Calculated properties

compound & case & method & remark & activation energy in the easiest direction minus the bulk's [eV] & activation energy in the easiest direction minus the bulk's, plus the segregation energy [eV] \\
\hline
Zr diffusion along the Σ13 (320)[001] symmetric tilt grain boundary in fcc Cu & - & PBEsol & the same calculation in r2SCAN missed its lab check; may depend on the cell's width & -0.10 & -1.38 \\
Ag diffusion along the coincidence interface of Cu(111) with two sheets of graphene & matched at 12:13 surface cells, rotated by 16.1°, graphene strained by -1.5% and -1.5% & RPBE+D4 & the same calculation in r2SCAN missed its lab check; an idealized interface; its electronic state is unsure; its dispersion energy is unsure & -0.53 & -1.18 \\
Si diffusion along the coincidence interface of Cu(111) with Si-terminated 3C-SiC(111) & matched at 13:9 surface cells, rotated by 13.9°, SiC strained by -1.4% and -1.4% & PBEsol & the same calculation in r2SCAN missed its lab check; an idealized interface; may depend on the cell's width & 0.21 & -0.04 \\
Al diffusion along the Σ17 (530)[001] symmetric tilt grain boundary in bcc Mo & - & r²SCAN & this method missed its lab check; may depend on the cell's width & -1.94 & -2.09 \\
diffusion of Ar along the fcc Rh Σ5 (210)[001] symmetric tilt GB & - & r²SCAN & this method missed its lab check; may depend on the cell's width & -0.57 & -2.90 \\
Ru transport along the Σ11 (113)/[1$\bar{1}$0] symmetric tilt grain boundary in face-centred cubic Ir & - & PBEsol & the same calculation in r2SCAN missed its lab check; not relaxed in its magnetic state & -1.91 & -1.91 \\
Cl diffusion along the Σ3(112)[1$\bar{1}$0] symmetric tilt GB in bcc W & - & r²SCAN & this method missed its lab check; may depend on the cell's width; metastable, as the host can rebuild around the defect & -0.64 & -1.51 \\
Pd hopping along the Cu/TiN coincidence interface (Cu(111) ∥ TiN(111), Ti-terminated) & matched at 4:3 surface cells, rotated by 30°, TiN strained by -2.4% and -2.4% & PBEsol & the same calculation in r2SCAN missed its lab check; an idealized interface; may depend on the cell's width & -0.47 & -0.74 \\